crystal	space group	functional	result
C12H14CdCl2N2	P21/c, No. 14	r²SCAN+rVV10	electron effective mass for density of states calculations 3.8 m_0; effective density of states for electrons at T = 300 K 1.9e+20 cm^-3; splitting between the lowest and second-lowest conduction bands 0.00 eV; effective mass of a hole (m*h) 2.3 m_0; m*_DOS,h 4.5 m_0; NV (300 K) 2.4e+20 cm^-3
K8Na3Tl13	R-3m	DFT-r2SCAN	K0 16 GPa
C15H16ClCuN3O2	P-1, No. 2	r²SCAN+rVV10 shifted to the HSE06 gap	E_onset (direct absorption, α = 1/μm) 3.06 eV; calculated absorption edge offset above Eg 0.10 eV; E_onset (direct absorption, α = 10/μm) 3.33 eV; direct contribution to the absorption coefficient at 589 nm 0.00 per μm; ideal PCE at 0.5 μm absorber thickness (direct transitions only) 4.0 %
CaIr3Sn7	R-3c, No. 167	DFT-r2SCAN	L* 76; CIELAB red-green coordinate a* 1; CIE b* -1; chroma (C*ab) 2
CoZr2S4	Cm, No. 8	DFT-r2SCAN	volume per atom 19.4 Å³/atom
KAsO3 (potassium metaarsenate)	P-1, No. 2	DFT-r2SCAN	nearest-neighbour bond length d(As–O) 1.63 Å; nearest-neighbour bond length d(K–O) 2.65 Å
Ag4InBi	F-43m, No. 216	DFT-r2SCAN	real part of the dielectric function at 633 nm -6.0; imaginary part of the dielectric function at 633 nm 22
La2PS	P4/mmm, No. 123	r²SCAN+rVV10	5d-projected electron count per La site in the occupied bands 2.0; 4f-projected electron count per La site in the occupied bands 0.2; centroid of the occupied La 4f PDOS (EF = 0) -2.40 eV; 3p-projected electron count per P site in the occupied bands 3.8; centroid of the occupied P 3p PDOS (EF = 0) -2.60 eV; 3p-projected electron count per S site in the occupied bands 4.5